Computed values

crystal & space group & system & method & remark & specific surface energy [J m⁻²] \\
\hline
ZrTi$_3$VN$_5$ (110) surface & I4mm & 4.3 Å film & r2SCAN meta-GGA & doubtful: it includes the strain energy of another functional's geometry & 1.45 \\